First-principles data

| Compound | Space group | Theory | Result |
|---|---|---|---|
| Y8BiAs3Te4 | R-3m | r2SCAN+rVV10 | centroid of the occupied As 4s PDOS (E_F = 0) -11.42 eV; As 4p orbital occupancy per atom 4.0; centroid of the occupied As 4p PDOS (E_F = 0) -3.37 eV; Te 5s orbital occupancy per atom 1.6; centroid of the occupied Te 5s PDOS (E_F = 0) -12.52 eV; Te 5p orbital occupancy per atom 4.6 |
| potassium cobalt tantalum selenide (KCoTaSe₃) | P2₁/m | r²SCAN | centroid of the occupied Se 4p PDOS (E_F = 0) -4.02 eV |
| La₄As₂PTe | P2/m | r2SCAN+rVV10 | centroid of the occupied As 4p PDOS (E_F = 0) -2.35 eV; P 3p orbital occupancy per atom 3.9; centroid of the occupied P 3p PDOS (E_F = 0) -2.32 eV; Te 5s orbital occupancy per atom 1.5; centroid of the occupied Te 5s PDOS (E_F = 0) -11.93 eV; Te 5p orbital occupancy per atom 4.3 |
| intermetallic InBi | Fm3̄m | r2SCAN+rVV10 | centroid of the occupied Bi 6p PDOS (E_F = 0) -2.58 eV |
| yttrium bismuth antimonide (Y₂BiSb) | R3̄m | r2SCAN+rVV10 | centroid of the occupied Sb 5s PDOS (E_F = 0) -9.26 eV; Sb 5p orbital occupancy per atom 3.9; centroid of the occupied Sb 5p PDOS (E_F = 0) -2.41 eV |
| La₆BiAs₃P₂ | C2/m | r2SCAN+rVV10 | centroid of the occupied Bi 6p PDOS (E_F = 0) -1.45 eV; As 4s orbital occupancy per atom 1.5; centroid of the occupied As 4s PDOS (E_F = 0) -9.67 eV; As 4p orbital occupancy per atom 3.9; centroid of the occupied As 4p PDOS (E_F = 0) -1.71 eV; P 3p orbital occupancy per atom 4.0 |
| Sn5PTe4 | Imm2 | r2SCAN+rVV10 | centroid of the occupied Te 5s PDOS (E_F = 0) -11.41 eV; Te 5p orbital occupancy per atom 4.3; centroid of the occupied Te 5p PDOS (E_F = 0) -2.98 eV |
| SrCuThSe4 | P21/m | r2SCAN+rVV10 | centroid of the occupied Se 4p PDOS (E_F = 0) -3.29 eV |